DFT results

revPBE run on VNbN2 in P-6m2, hexagonal finished: formation energy = -1.10 eV per atom
r2SCAN+SOC run on Pd2AuInSn in P3m1, trigonal (remark: doubtful: it includes the strain energy of another functional's geometry) finished: formation energy = -0.41 eV per atom
DFT-LDA run on In3P2Sb in I-4m2, tetragonal finished: formation energy = -0.13 eV per atom
DFT (PBEsol) run on NbCoSn in F-43m finished: formation energy = -0.39 eV per atom
r2SCAN meta-GGA run on WVC2 in P-6m2, hexagonal finished: formation energy = -0.26 eV per atom
PET-OMat-S (machine-learned potential) run on ZrWC2 in P-6m2, hexagonal finished: formation energy = -0.44 eV per atom
DFT (PBEsol) run on NbFeAs in F-43m, cubic finished: formation energy = -0.60 eV per atom
PET-OMAD-S (machine-learned potential) run on Li2ZnGe in F-43m, cubic finished: formation energy = -0.35 eV per atom
DFT (PBEsol) run on NiRhAl in P3m1, trigonal finished: formation energy = -0.36 eV per atom
DFT (PBE) run on TiTaAg2 in P-6m2, hexagonal (remark: doubtful: it includes the strain energy of another functional's geometry) finished: formation energy = 0.23 eV per atom
DFT (PBE) run on In2Ni in I4/mcm, tetragonal finished: formation energy = -0.12 eV per atom
RPBE run on TaZr2TiN4 in P4/mmm, tetragonal finished: formation energy = -1.53 eV per atom